* MgCdSn₂O₆ (space group R3, rhombohedral): DFT (PBEsol) theoretical band gap 1.5 eV
* MoSTe (space group R3m): DFT-LDA theoretical band gap 0.3 eV